Computed values

PBE+D3(BJ) run on monoclinic W2MoS6 (space group Cm) finished: formation energy = -0.98 eV/atom
PBE+rVV10L run on tetragonal La2Y2ScAl3O12 (space group P-4) (remark: doubtful: it includes the strain energy of another functional's geometry) finished: formation energy = -3.40 eV/atom
WC run on orthorhombic ordered Cs0.5Rb0.5O (space group Pmmn) (remark: doubtful: it includes the strain energy of another functional's geometry) finished: formation energy = -1.06 eV/atom
MACE-MPA-0 (machine-learned potential) run on NaLiTa2O6 (space group R3) finished: formation energy = -2.83 eV/atom
PET-MAD-S 1.6 (machine-learned potential) run on monoclinic TaWSe4 (space group C2/m), two-dimensional structure, 1-layer (remark: doubtful: it includes the strain energy of another functional's geometry) finished: formation energy = -0.76 eV/atom
PET-MAD-S 1.6 (machine-learned potential) run on Ga4As3Sb (space group Pmm2) finished: formation energy = -0.38 eV/atom
PBE run on K2CdZnBi2 (space group P-6m2) (remark: doubtful: it includes the strain energy of another functional's geometry) finished: formation energy = -0.28 eV/atom
PET-OMat-S (machine-learned potential) run on orthorhombic GaAlNP (space group Pmn21) finished: formation energy = -0.46 eV/atom
r²SCAN run on monoclinic ordered AlP0.5As0.5 (space group Cm) finished: formation energy = -0.68 eV/atom
LDA run on NbAsBr (space group Cm) (remark: doubtful: it includes the strain energy of another functional's geometry) finished: formation energy = -0.55 eV/atom
r²SCAN run on monoclinic ordered Al0.25In0.5Ga0.25As0.25P0.75 (space group Cm) finished: formation energy = -0.47 eV/atom
revPBE+D3(BJ) run on akimotoite (magnesium metasilicate) (space group R-3) (remark: doubtful: the cell isn't fully relaxed) finished: formation energy = -2.73 eV/atom; vs experiment: formation enthalpy = -1509 kJ/mol (akimotoite, 298 K)
PET-OMat-S (machine-learned potential) run on trigonal ordered Mg0.25Cd0.25Zn0.5S (space group P3m1) finished: formation energy = -0.91 eV/atom
PBE+D3(BJ) run on BiSbSe3, two-dimensional structure (remark: doubtful: it includes the strain energy of another functional's geometry) finished: formation energy = -0.28 eV/atom
r²SCAN run on trigonal Hf2TiSe4Te2 (space group P3m1) (remark: doubtful: it includes the strain energy of another functional's geometry) finished: formation energy = -1.29 eV/atom
LDA run on cubic Ge3As4 (space group P-43m) finished: formation energy = 0.03 eV/atom